{"formula": "net deposition reaction MoF5 (g) + 5⁄3 NH3 (g) -> Mo (s) + 5⁄6 N2 (g) + 5 HF (g)", "xc": "r2SCAN+rVV10//rev-vdW-DF2", "remark": "this method missed its lab check, putting depositions too far uphill", "electronic energy of reaction [eV]": 2.51, "thermodynamic driving force as ΔG of reaction at 200 °C, each gas at 1 bar [eV]": 0.46, "thermodynamic driving force as ΔG of reaction at 300 °C, each gas at 1 bar [eV]": 0.07, "thermodynamic driving force as ΔG of reaction at 400 °C, each gas at 1 bar [eV]": -0.32}
{"formula": "reaction Ru(Me-amd)2(CO)2(g) → Ru(s) + 2 C2H4(g) + 4 HCN(g) + 2 CO(g) + 3 H2(g)", "case": "Me-amd: N,N'-dimethylacetamidinate", "xc": "RPBE//rev-vdW-DF2", "remark": "this method missed its lab check, putting depositions too far uphill", "electronic energy of reaction [eV]": 7.85, "thermodynamic driving force as ΔG of reaction at 200 °C, each gas at 1 bar [eV]": -0.25, "thermodynamic driving force as ΔG of reaction at 300 °C, each gas at 1 bar [eV]": -1.68, "thermodynamic driving force as ΔG of reaction at 400 °C, each gas at 1 bar [eV]": -3.11}